Simulation summary

At the r2SCAN level, Sr2ZrPt7Ge3 (I-4m2) shows a mean Bader charge on strontium atoms of 1.42 e, a mean Bader charge on zirconium atoms of 1.97 e, a mean Bader charge on platinum atoms of -0.81 e and a mean Bader charge on germanium atoms of 0.28 e.
At the r2SCAN level, Pd2CuGa (Fm-3m) shows a mean Bader charge on palladium atoms of -0.43 e, a mean Bader charge on copper atoms of 0.23 e and a mean Bader charge on gallium atoms of 0.63 e.